* tetraindium tritelluride (In4Te3) (space group Pnnm, no. 58): Boltzmann equation in r2SCAN Wigner coherence term as a fraction of the total lattice thermal conductivity at 300 K (r2SCAN, Boltzmann transport) 17.25 %, lattice thermal conductivity anisotropy ratio κ_max/κ_min at 300 K (BTE, r2SCAN) 2.37, 300 K lattice thermal conductivity (LTC) in the lowest-κ direction from r2SCAN Boltzmann transport calculations 0.37 W/m·K, ⟨Γ/ω⟩ (phonon BTE, r2SCAN, 300 K) 3.80 %, r²SCAN-calculated mean κph at 300 K 0.60 W/m·K
* ordered In0.5Ga0.5O (space group Ima2, no. 46), (121) slab: r2SCAN meta-GGA surface energy γ 0.57 J m-2
* Heusler Co2FeSn (space group Fm-3m, no. 225): r2SCAN, with independent particles extinction coefficient k of the film at 248 nm 1.74, real part of the film's complex refractive index at 248 nm 2.05
* Y12Fe5C15 (space group P-62m, no. 189): r2SCAN meta-GGA mean atomic volume 15.0 Å³ per atom